Mg2RhNiSb2 (space group Ibam) / MACE-MPA-0 (machine-learned potential) / Voigt–Reuss–Hill shear modulus: 22.68 GPa / VRH-averaged elastic modulus E: 61.20 GPa / ν_VRH: 0.349 / longitudinal sound speed in the polycrystalline material: 3.891 km s⁻¹ / v_t (polycrystal): 1.872 km s⁻¹ / Θ_D (elastic): 233.2 K
BiPS (space group Pnma) / MACE-MPA-0 (machine-learned potential) (remark: doubtful: it relaxed to a cell whose proportions differ from the given one's by over 8%) / Voigt–Reuss–Hill shear modulus: 14.61 GPa / VRH-averaged elastic modulus E: 37.64 GPa / highest zone-center phonon frequency of the computed cell: 340.3 cm-1 / ν_VRH: 0.288 / longitudinal sound speed in the polycrystalline material: 2.833 km s⁻¹ / v_t (polycrystal): 1.546 km s⁻¹
ScSb3Se4TeS (space group Pm, monoclinic) / PET-OMat-S+D3(BJ) (machine-learned potential) / Voigt–Reuss–Hill shear modulus: 18.11 GPa / VRH-averaged elastic modulus E: 46.14 GPa / highest zone-center phonon frequency of the computed cell: 259.3 cm-1 / mixing energy relative to ScSb3Se4Te2 and ScSb3Se4S2 in the Pm structure: 0.194 meV per atom / ν_VRH: 0.274
MgYPdAg (space group F-43m) / MACE-MPA-0 (machine-learned potential) / Voigt–Reuss–Hill shear modulus: 9.89 GPa / VRH-averaged elastic modulus E: 28.31 GPa / single-crystal elastic constant C11: 85.23 GPa / single-crystal elastic constant C12: 59.29 GPa / single-crystal elastic constant C44: 8.25 GPa / ν_VRH: 0.431
Hf2Mo2C3Si (space group P3m1, trigonal) / PET-OMat-S (machine-learned potential) / Voigt–Reuss–Hill shear modulus: 127.6 GPa / VRH-averaged elastic modulus E: 321.4 GPa / single-crystal elastic constant C11: 366.0 GPa / single-crystal elastic constant C12: 137.0 GPa / single-crystal elastic constant C13: 159.5 GPa / single-crystal elastic constant C33: 357.3 GPa
CoAl2Si2 (space group C2/m, monoclinic) / PET-OMat-S (machine-learned potential) / Voigt–Reuss–Hill shear modulus: 49.51 GPa / VRH-averaged elastic modulus E: 130.5 GPa / ν_VRH: 0.317 / longitudinal sound speed in the polycrystalline material: 6.854 km s⁻¹ / v_t (polycrystal): 3.545 km s⁻¹ / Θ_D (elastic): 487.3 K
AsNF2 (space group Cmc21, orthorhombic) / r²SCAN+D3(BJ) / Voigt–Reuss–Hill shear modulus: 5.84 GPa / VRH-averaged elastic modulus E: 15.62 GPa / ν_VRH: 0.337
Ca4Ir2PdPtN4 (space group Fmmm, orthorhombic) / PET-OMat-S (machine-learned potential) / Voigt–Reuss–Hill shear modulus: 48.37 GPa / VRH-averaged elastic modulus E: 126.0 GPa / highest zone-center phonon frequency of the computed cell: 932.1 cm-1 / mixing energy relative to Ca2IrPtN2 and Ca2IrPdN2 in the Pmmm structure: -2.823 meV per atom / ν_VRH: 0.303 / longitudinal sound speed in the polycrystalline material: 4.837 km s⁻¹
Cd2Hg2SSe3 (space group P3m1, trigonal) / DFT (PBEsol) / Voigt–Reuss–Hill shear modulus: 14.54 GPa / VRH-averaged elastic modulus E: 39.97 GPa / single-crystal elastic constant C11: 73.86 GPa / single-crystal elastic constant C12: 46.48 GPa / single-crystal elastic constant C13: 38.42 GPa / single-crystal elastic constant C33: 84.52 GPa
Ir10CoNi (space group Cm, monoclinic) / PET-OMat-S (machine-learned potential) / Voigt–Reuss–Hill shear modulus: 120.8 GPa / VRH-averaged elastic modulus E: 319.6 GPa / highest zone-center phonon frequency of the computed cell: 213.5 cm-1 / mixing energy relative to Ir5Co and Ir5Ni in the Amm2 structure: 3.021 meV per atom / ν_VRH: 0.323 / longitudinal sound speed in the polycrystalline material: 4.797 km s⁻¹
Ti4MoN4 (space group I4/m, tetragonal) / PET-MAD-S 1.6 (machine-learned potential) / Voigt–Reuss–Hill shear modulus: 142.3 GPa / VRH-averaged elastic modulus E: 358.8 GPa / single-crystal elastic constant C11: 462.9 GPa / single-crystal elastic constant C12: 182.5 GPa / single-crystal elastic constant C13: 109.1 GPa / single-crystal elastic constant C33: 517.3 GPa
CaInGaF6 (space group P312, trigonal) / SevenNet-0 (machine-learned potential) / Voigt–Reuss–Hill shear modulus: 10.95 GPa / VRH-averaged elastic modulus E: 29.34 GPa / single-crystal elastic constant C11: 61.44 GPa / single-crystal elastic constant C12: 39.30 GPa / single-crystal elastic constant C13: 18.86 GPa / single-crystal elastic constant C33: 29.99 GPa
NbVO5 (space group P4/nmm) / SevenNet-l3i5+D3(BJ) (machine-learned potential) / Voigt–Reuss–Hill shear modulus: 40.44 GPa / VRH-averaged elastic modulus E: 105.4 GPa / single-crystal elastic constant C11: 195.0 GPa / single-crystal elastic constant C12: 61.21 GPa / single-crystal elastic constant C13: 53.39 GPa / single-crystal elastic constant C33: 109.2 GPa
Sc5ZrSb6 (space group C2/m) / PET-MAD-S 1.6 (machine-learned potential) / Voigt–Reuss–Hill shear modulus: 38.94 GPa / VRH-averaged elastic modulus E: 98.57 GPa / ν_VRH: 0.266 / longitudinal sound speed in the polycrystalline material: 4.635 km s⁻¹ / v_t (polycrystal): 2.618 km s⁻¹ / Θ_D (elastic): 294.6 K
Cd2Zn4STeSe4 (space group Cm) / Stillinger-Weber (force field) / Voigt–Reuss–Hill shear modulus: 34.11 GPa / VRH-averaged elastic modulus E: 87.75 GPa / highest zone-center phonon frequency of the computed cell: 410.3 cm-1 / mixing energy relative to Cd2Zn4STe5 and Cd2Zn4SSe5 in the Cm structure: 6.604 meV per atom / ν_VRH: 0.286 / longitudinal sound speed in the polycrystalline material: 4.615 km s⁻¹
PbSnSTe (space group P21/m, monoclinic) / PET-OMAD-S (machine-learned potential) / Voigt–Reuss–Hill shear modulus: 24.23 GPa / VRH-averaged elastic modulus E: 61.81 GPa / ν_VRH: 0.275 / longitudinal sound speed in the polycrystalline material: 3.313 km s⁻¹ / v_t (polycrystal): 1.844 km s⁻¹ / Θ_D (elastic): 200.7 K